Computed values

| crystal | system | theory | remark | a [Å] | cell parameter along the b axis [Å] | c lattice parameter [Å] | V/f.u. [Å³] | mean angle subtended at a shared anion by adjacent octahedral cations [°] |
|---|---|---|---|---|---|---|---|---|
| Zr-site co-substituted BaZrO$_3$ perovskite (1 Mg + 2 Nb, 8-f.u. cell) | lowest-energy configuration found, zero stress, space group P4/m, pseudocubic axes with a ≤ b ≤ c | PBEsol | not checked against measurements | 4.141 | 4.141 | 4.141 | 70.99 | 175.1 |